According to r2SCAN on HSE06 geometries, a nearest-neighbor Al_Si–Al_Si pair in beta-silicon nitride (charge -1, spin 1/2, about Cs symmetry, nucleus: Si with 4 N at 1.74 Å, 3.33 Å from the atom with the most spin, mean of 2 alike) has a net spin on the atom (in its Voronoi cell) of 0.000 electrons. At the PBEsol on HSE06 geometries level, a nearest-neighbor H_i–H_i pair in zircon-type ZrSiO4 (charge -1, spin 1/2, about C1 symmetry, nucleus: H with 1 H at 0.74 Å and 2 Zr at 2.31 to 2.46 Å, part of the defect, 2.31 Å from the atom with the most spin) (remark: this charge is never the stable one) shows an isotropic ¹H hyperfine coupling a of 3.61 MHz, an axial ¹H hyperfine coupling b (A∥ = a + 2b) of 7.11 MHz and a net spin on the atom (in its Voronoi cell) of 0.059 electrons. At the HSE06 level, a Mo_Al center in corundum (aluminium oxide) (net spin 1 μB at charge -2 and 0 μB at charge -3) shows a mass-weighted displacement ΔQ between the charge states (-2/-3) of 1.08 amu^½ Å and a largest displacement of an atom between the charge states (-2/-3) of 0.08 Å. At the r2SCAN on HSE06 geometries level, a nearest-neighbor Ta_Hf–Ba_Hf pair in baddeleyite-type hafnium dioxide (charge -2, spin 1/2, about C1 symmetry, nucleus: O with 1 Hf at 1.99 Å, 1 Ta at 1.99 Å and 1 Ba at 2.55 Å, 1.99 Å from the atom with the most spin) shows a quadrupole coupling eQVzz/h of ¹⁷O of -2.05 MHz and a net spin on the atom (in its Voronoi cell) of 0.040 electrons. At the TASK level, the As_Ga defect near the Al2O3/In0.5Ga0.5As(001) interface with cation termination (3.1 Å into the In0.5Ga0.5As from interface 1, the upper cation-terminated (001) face of In0.5Ga0.5As against Al2O3, at a site bonded to 4 As) (remark: one site in one model; the defect moves or rebonds away from this site; the same calculation in HSE06 missed its lab check) shows a transition level above valence band of In0.5Ga0.5As (+1/0) of 0.42 eV. At the RPBE on rescaled r2SCAN geometries level, the Cu_Al–F_Al pair (with F off-center) in aluminum (Al) (Fm-3m) (108-site supercell, 3.34 Å apart, on lattice sites 2.82 Å apart, sharing 1 host neighbour, F beside 3 Al) (remark: the same calculation in r2SCAN missed its lab check on indium's pairs in Cu and Ag; may include binding to the vacancy beside F; may not be converged with the k-mesh) shows a binding energy (positive if they attract) of 0.027 eV. According to r2SCAN ΔSCF on r2SCAN+rVV10 geometries, a W atom (in Cl4W; bonded to 4 Cl, and to 3 Cu of the surface) of the adsorbed product of the step WCl5 → WCl4* + Cl* on adsorbate-free Cu (100) facet (coverage 0.99 per nm²) (remark: its lab check passed, but had no case like this; may be in another magnetic state; its calibration, in a metal, may not carry over; the product may have lower forms; less sure for a transition metal in a compound) has a core-level W 4f7/2 binding energy (from the Fermi level, calibrated to one measured line) of 31.32 eV. At the harmonic transition-state theory on RPBE//rev-vdW-DF2 level, the reaction Pt(CH3)3(Cp)* → Pt(cyclo[CCHCHCHCH])(CH3)3* + H* on Si-terminated PtSi(011) (axes b < a < c) precovered with 15.8 Si per nm² (1.58 nm² cell) (remark: the search may have missed a lower arrangement of the layer; the barrier may be far too high, as the top wasn't joined to the reactant; no saddle, as the path falls straight to the products; may be too fast, as any rise to the separated fragments isn't counted; the reactant is unbound in this method, so this means little) shows a log10 of the forward rate constant in s⁻¹ (200 °C) of 5.2, a log10 of the forward rate constant in s⁻¹ (300 °C) of 6.5 and a log10 of the forward rate constant in s⁻¹ (400 °C) of 7.4. At the HSE06//r2SCAN+rVV10 level, initially bare rutile SnO2(110), after adsorbing 1.6 HBr per nm² (1.29 nm² cell) (remark: sensitive to the slab's thickness) shows a highest occupied level of the slab's upper half (relative to vacuum) of -8.43 eV and a lowest unoccupied level of the slab's upper half (relative to vacuum) of -6.05 eV. According to harmonic transition-state theory on optB88-vdW//rev-vdW-DF2, the surface reaction CpAl(N(CH3)2)2(ads) → CpAl(N(CH3)2)(ads) + N(CH3)2(ads) on Al/Ru-terminated RuAl(110) (remark: the same calculation in rev-vdW-DF2 missed its lab check on barriers) has a log10 of the reaction probability per collision from the gas (300 °C) of 0.0. According to r2SCAN+rVV10, the reaction Se-Se + H2S → Se-SH + H-Se of one molecule with one Se-Se bond in amorphous phase of GeSe2 (at the bond with the lowest transition state found) (remark: barely checked against measurements; a learned potential made the glass; probably about 0.2 eV too low, to judge by coupled cluster on molecules; a higher saddle may lie on the way) has an activation barrier (from the molecule's lowest state beside the bond) of 1.20 eV. According to HSE06, a nearest-neighbor S_O–Li_Zn pair in zinc(II) oxide (ZnO) (charge 0, spin 1/2, about Cs symmetry, nucleus: Zn with 3 O at 1.93 to 1.95 Å and 1 S at 2.30 Å, 2.3 Å from the atom with the most spin) (remark: this charge is never the stable one) has a quadrupole coupling eQVzz/h of ⁶⁷Zn of 21.6 MHz, a field-gradient asymmetry η of 0.30, a net spin on the atom (in its Voronoi cell) of 0.016 electrons, a net s spin on the atom (in its PAW sphere) of -0.003 electrons and a net d spin on the atom (in its PAW sphere) of 0.014 electrons. According to DD-PBE0 on HSE06 geometries, a Cr_Si center in zinc-blende SiGe (an ordered alloy, charge 0, spin 1, about Td symmetry, nucleus: Cr with 4 Ge at 2.48 Å, part of the defect and with the most spin) (remark: transition-metal guests' couplings missed their lab check; may be spin-contaminated; the orbital term is left out, and may be large) has an isotropic ⁵³Cr hyperfine coupling a of 11.6 MHz and an axial ⁵³Cr hyperfine coupling b (A∥ = a + 2b) of 0.00 MHz. At the r2SCAN molecular dynamics level, one impact of a neutral 25 eV Ar atom on molybdenum (110) with 0.5 monolayer of adsorbed oxygen in threefold hollow sites, forming a (2×1) superstructure (incident along the normal, aimed at a point 0.1 Å from the middle of the widest gap between the top atoms, on a line that passes 1.57 Å from Mo 0.1 Å below the top and 1.60 Å from Mo 0.1 Å below the top, slab at 0 K) (remark: one trajectory, not a mean) shows a greatest depth of the Ar (below the host's highest atom, negative above it) of -0.12 Å, a closest approach of the projectile to any Mo atom of 1.81 Å, a closest approach of the projectile to any O atom of 2.66 Å, a greatest recoil energy of any of the slab's Mo atoms of 4.79 eV and a greatest recoil energy of any of the slab's O atoms of 0.37 eV. According to optB88-vdW on rev-vdW-DF2 geometries, an ordered monolayer of the phosphonic acid C11H25O3P (R-PO(OH)2 → RPO3H* + ½ H2, R = undecyl) on Ir(111) (clean surface) (5.24 molecules per nm², 1 per cell) (remark: not checked against measurements; a thicker slab probably binds a little more strongly) has a reaction energy per molecule (from the uncoated surface and the gas, negative if favourable) of -2.49 eV. According to r2SCAN, a nearest-neighbor Sc_Ga–Ca_Ga pair in gallium(III) nitride (GaN) (charge -1) has a Bader charge of Ga (one atom 3.9 Å from the defect's centre) of 1.60 e, a Bader charge of Ga (mean over 2 atoms 4.2 Å from the defect's centre) of 1.61 e, a Bader charge of N (one atom 4.5 Å from the defect's centre) of -1.63 e and a Bader charge of Ga (mean over 2 atoms 4.6 Å from the defect's centre) of 1.60 e. At the TASK on r2SCAN geometries level, Mg-doped AlSb (F-43m, 6.25% of Al sites substituted, 1.1×10²¹ cm⁻³) (periodic array of neutral dopants, at the undoped r2SCAN+rVV10 lattice, no spin-orbit coupling) (remark: the same calculation in HSE06 missed its lab check) shows a computed change in the band gap (undoped host with as many holes in jellium) of 0.039 eV, an optical effective mass (undoped host with as many holes in jellium) of 0.438 m_e and a unscreened plasma energy (undoped host with as many holes in jellium) of 1.84 eV. According to HSE06, a Zn_Si center in 3C-silicon carbide (3C polytype, charge 0, spin 1, about C3v symmetry, nucleus: Si with 4 C at 1.84 to 1.90 Å, 3.74 Å from the atom with the most spin, mean of 3 alike) has a net spin on the atom (in its Voronoi cell) of 0.004 electrons, a net p spin on the atom (in its PAW sphere) of 0.003 electrons and a net d spin on the atom (in its PAW sphere) of 0.001 electrons. According to HSE06 on r2SCAN geometries, an O atom (bonded to 1 Ga and 2 Zn; 2.97 Å from the defect) at an O vacancy (charge +2; the missing O was bonded to 1 Ga and 2 Zn; nearest metals Zn at 2.4 Å, Zn at 2.5 Å, Ga at 3.0 Å, Zn at 3.1 Å and Ga at 3.3 Å) in amorphous mixed oxide of indium, gallium and zinc in the atomic proportions 1:1:2 (remark: such values missed their lab check; a learned potential made the glass) has a quadrupole coupling C_Q of ¹⁷O of 4.76 MHz. According to r2SCAN, a nearest-neighbor N_O–B_Si pair in hafnium orthosilicate (HfSiO4) (I41/amd) (in its lowest form at each charge) (remark: not checked against measurements) has a relaxation volume (charge -1, Fermi level at the valence band top) of -4.0 Å³ and a relaxation volume (charge -1, Fermi level at the conduction band bottom) of -8.0 Å³. According to HISS, substitutional Cl on the O site in amorphous Ga-Zn-O (Ga:Zn = 2:1) (at an O site originally bonded to Ga at 1.85 Å, Ga at 2.03 Å, Zn at 2.12 Å, Zn at 2.15 Å) (remark: a learned potential made the glass; not checked against measurements; one site in one model) has a Fermi level, counted upwards from the conduction band minimum, at which the ion takes two electrons and parts into a neutral O vacancy and a distant ion (charge +1) of 0.02 eV. At the r2SCAN-D4//ωB97X-D3(BJ) level, the gas-phase protolysis Ni(tmeda)Cl2 + (CH3)2NNH2 → Ni(CH3N(CH3)NH)(tmeda)Cl + HCl (tmeda: tetramethylethylenediamine) (remark: the same calculation in ωB97M-V missed its lab check on transition metals' reaction enthalpies; a ground state's spin is unsure) shows a reaction enthalpy at 298 K of 119.4 kJ/mol. According to RPBE//rev-vdW-DF2, the reaction HI* → H* + I* on Ru(0001) precovered with 3.1 Me-amd per nm² (1.59 nm² cell, Me-amd: N,N'-dimethylacetamidinate) (remark: the saddle is mainly another motion than the bond's breaking; the reactant is unbound in this method, so this means little) has an activation barrier from the adsorbed reactant of 1.31 eV. At the DD-r2SCAN level, a nearest-neighbor V_O–Mg_Hf pair in HZO (HfZrO4) (Pc) (on the O site with 2 Hf + 1 Zr neighbours at a mean 2.11 Å, net spin 0 μB at charge +2 and 1 μB at charge +1) (remark: one charge is never the lowest (negative U)) shows a transition level above valence band (+2/+1) of 1.40 eV and a transition level below conduction band (+2/+1) of 4.94 eV.